First-principles data

Task: estimate the r2SCAN result for O8RuW3 (Immm).
Answer: D(E) averaged from about 0.4 eV below to about 0.4 eV above E_F 0.407 states/eV per atom and highest phonon frequency at q = 0 for the cell used in the calculation 870.4 1/cm